With rev-vdW-DF2, we obtain for Hf3Co4Al [R-3m, No. 166] (at the lattice parameters of Hf3Ru4Al) a computed energy gap of 0.00 eV.